Computed values

BaSrP2O7 (Cmc21, orthorhombic) by r2SCAN+rVV10 => crystal density 4.15 g/cm³, E_coh 5.87 eV/atom